First-principles data

## PbFe2HfO6 (Amm2), neutral O vacancy (next to 2 Fe and 1 Hf), 30-atom cell, from the pure elements
r²SCAN results
remark: not the ground state; doubtful: it includes the strain energy of another functional's geometry
formation energy: 4.60 eV

## chalcopyrite CdSiAs2 (I-42d), Fe substituting for Si, 25% Fe
GGA-PBEsol results
remark: doubtful: the moment doesn't fit the electron count, so bands are partly filled on this k-mesh
net spin moment of the cell: 2.385 μB
largest spin moment on one atom: 2.010 μB